Formula; Case; Method; Remark; Result
InAlP2 (P-4m2) with 1.56% of the P sites occupied by O (3.4×10²⁰ cm⁻³); ordered alloy, periodic array of neutral dopants, at the undoped r2SCAN lattice, no spin-orbit coupling; TASK on r²SCAN geometries; not checked against measurements; "calculated mean height above the valence band edge of the minority-spin impurity band in the forbidden gap 1.72 eV; calculated bottom of the in-gap minority-spin impurity band, measured from the valence band maximum 1.52 eV; calculated upper edge of the minority-spin impurity band in the gap, measured from the valence band maximum 1.79 eV; occupancy of the minority-spin in-gap impurity band 0.0 %; proportion of the impurity-induced minority-spin gap states residing on oxygen 9 %; contribution from the neighbours of O to the impurity band in the band gap (minority spin) 46 %"
Ge_In-substituted γ-InSe (R3m) at an Ge fraction of 6.25% on the In site, 1.1×10²¹ cm⁻³; bulk layered crystal, periodic array of neutral dopants, site beside 3 Se and 1 In (in its layer's upper half, along z), at the undoped r2SCAN+rVV10 lattice, site symmetry 3m, no spin-orbit coupling; TASK on r²SCAN+rVV10 geometries; "not checked against measurements; another form is close in energy, and other methods may prefer it; its carriers are neither clearly free nor bound"; "calculated mean height above the valence band edge of the minority-spin impurity band in the forbidden gap 1.44 eV; calculated bottom of the in-gap minority-spin impurity band, measured from the valence band maximum 0.79 eV; calculated upper edge of the minority-spin impurity band in the gap, measured from the valence band maximum 1.73 eV; occupancy of the minority-spin in-gap impurity band 21 %; proportion of the impurity-induced minority-spin gap states residing on germanium 25 %; contribution from the neighbours of Ge to the impurity band in the band gap (minority spin) 51 %"
diamond (Fd-3m) with Al on 1.56% of the C sites (2.8×10²¹ cm⁻³); periodic array of neutral dopants, at the undoped r2SCAN lattice, no spin-orbit coupling; LAK on r²SCAN geometries; "not checked against measurements; its carriers are neither clearly free nor bound; the valence band edge is ill-defined"; "calculated mean height above the valence band edge of the minority-spin impurity band in the forbidden gap 0.26 eV; calculated bottom of the in-gap minority-spin impurity band, measured from the valence band maximum 0.01 eV; calculated upper edge of the minority-spin impurity band in the gap, measured from the valence band maximum 0.64 eV; occupancy of the minority-spin in-gap impurity band 70 %; proportion of the impurity-induced minority-spin gap states residing on aluminum 13 %; contribution from the neighbours of Al to the impurity band in the band gap (minority spin) 34 %"
2H-MoSe2 (P63/mmc) with Fe on 4.17% of the Mo sites (6.7×10²⁰ cm⁻³); bulk layered crystal, periodic array of neutral dopants, at the undoped r2SCAN+rVV10 lattice, site symmetry mm2, no spin-orbit coupling; LAK on r²SCAN+rVV10 geometries; "not checked against measurements; another form is close in energy, and other methods may prefer it"; "calculated mean height above the valence band edge of the minority-spin impurity band in the forbidden gap 0.90 eV; calculated bottom of the in-gap minority-spin impurity band, measured from the valence band maximum 0.75 eV; calculated upper edge of the minority-spin impurity band in the gap, measured from the valence band maximum 0.98 eV; occupancy of the minority-spin in-gap impurity band 0.0 %; proportion of the impurity-induced minority-spin gap states residing on iron 44 %; contribution from the neighbours of Fe to the impurity band in the band gap (minority spin) 6 %"
2H-stacked MoS2 (P63/mmc) in which tin substitutes for 4.17% of the molybdenum atoms (impurity density 7.7×10²⁰ cm⁻³); bulk layered crystal, periodic array of neutral dopants, at the undoped r2SCAN+rVV10 lattice, site symmetry mm2, no spin-orbit coupling; LAK on r²SCAN+rVV10 geometries; "not checked against measurements; another form is close in energy, and other methods may prefer it; the valence band edge is ill-defined"; "calculated mean height above the valence band edge of the minority-spin impurity band in the forbidden gap 0.20 eV; calculated bottom of the in-gap minority-spin impurity band, measured from the valence band maximum 0.08 eV; calculated upper edge of the minority-spin impurity band in the gap, measured from the valence band maximum 0.36 eV; occupancy of the minority-spin in-gap impurity band 0.0 %; proportion of the impurity-induced minority-spin gap states residing on tin 3 %; contribution from the neighbours of Sn to the impurity band in the band gap (minority spin) 7 %"
BAs (space group F-43m) doped with 5.7×10²⁰ cm⁻³ O occupying 1.56% of the As sublattice; periodic array of neutral dopants, at the undoped r2SCAN lattice, site symmetry mm2, no spin-orbit coupling; LAK on r²SCAN geometries; "not checked against measurements; another form is close in energy, and other methods may prefer it"; "calculated mean height above the valence band edge of the minority-spin impurity band in the forbidden gap 1.47 eV; calculated bottom of the in-gap minority-spin impurity band, measured from the valence band maximum 1.24 eV; calculated upper edge of the minority-spin impurity band in the gap, measured from the valence band maximum 1.59 eV; occupancy of the minority-spin in-gap impurity band 0.0 %; proportion of the impurity-induced minority-spin gap states residing on oxygen 5 %; contribution from the neighbours of O to the impurity band in the band gap (minority spin) 40 %"